Simulation summary

Task: estimate the r²SCAN+rVV10 result for defective SrHfO₃ in the perovskite structure with 1 Sr vacancy and 1 Hf-site W per 8 f.u. (energetically preferred among sampled configurations, mechanically free, P1 structure) (remark: not checked against measurements).
Answer: maximum O displacement from the ideal position 0.46 Å

Q: What does r²SCAN+rVV10 give for TiO₂:Ta,Li (rutile, 3 Ta_Ti + 1 Li_Ti in 16 f.u.) (energetically most favorable arrangement found, stress-free monoclinic cell (Cm)) (remark: not checked against measurements; the rutile cell can't hold a distortion that may lower it)?
A: The maximum O displacement from the ideal position is 0.12 Å.